With r2SCAN meta-GGA, we obtain for strontium rhodium oxide (Sr₃RhO₅) (space group C2/c) a ρ of 5.65 g/cm3, a formation energy ΔE_cp relative to the most competing phases of 35 meV/atom, a cohesive energy of 5.14 eV/atom and a total density of states (TDOS) at E_F of 0.28 per eV per atom.

With r2SCAN meta-GGA, we obtain for intermetallic NaMg₄ (space group P3̄) a ρ of 1.59 g/cm3, a formation energy ΔE_cp relative to the most competing phases of 20 meV/atom, a cohesive energy of 1.56 eV/atom and a total density of states (TDOS) at E_F of 0.39 per eV per atom.

With r2SCAN meta-GGA, we obtain for K₂HgTe₂O₆ (space group P1̄) a ρ of 5.20 g/cm3, a formation energy ΔE_cp relative to the most competing phases of 57 meV/atom and a cohesive energy of 3.41 eV/atom.

Calculations on lithium oxide (LiO₃) (space group Imm2) with r2SCAN meta-GGA yield a ρ of 2.33 g/cm3, a formation energy ΔE_cp relative to the most competing phases of 123 meV/atom and a cohesive energy of 3.16 eV/atom.